Simulation summary

twinned bicrystal of MnP-type NiSi with hydrogen in the interstices of its (011) twin boundary, with 1.51 solute atoms per square nanometre by r2SCAN (remark: not checked against measurements) => segregation energy from the same sort of site in bulk NiSi (negative if bound) (most stable site) -0.12 eV